Calculated properties

Within HSE06-D3(BJ)//r2SCAN+rVV10 with a CCSD(T) cluster correction, the etch step (*O)3SiF + HCl(g) + NH3(g) → (*O)2SiClF + *OH + NH3(g) (HCl breaking the Si-O back bond, with NH3 as the proton's relay) on amorphous SiO2 with 4.1 OH per nm² (at the Si that starts bonded to F at 1.58, O at 1.60, O at 1.61 and O at 1.63 Å, whose 1.63 Å bond breaks, 1.45 nm² cell) (remark: r2SCAN+rVV10 missed its lab check on barriers; a higher saddle may lie on the way; one patch of a glass that a learned potential made; one site of one small amorphous model; the reference surface relaxed to a lower form; the saddle covers only a later part of the step; the surface is metastable, as it has a lower form) is found to have a transition-state energy (relative to the separated reactants) of 0.14 eV.